DFT results

- NaAg₂Cl₃ in I4/mmm, I_Cl (next to 5 Ag and 1 Na), 1 in every 15 substituted: r2SCAN substitution energy 0.7 eV
- Hf3Si2 in P4/mbm, Bi substituting for Si, 1 in 12: PBEsol density of states within about 0.4 eV of the Fermi level 0.634 states/eV per atom